tetragonal ZnSnO$_2$ in No. 99, at 2 GPa / HSE06@PBE / calculated smallest valence-to-conduction band gap at the same k-point 2.164 eV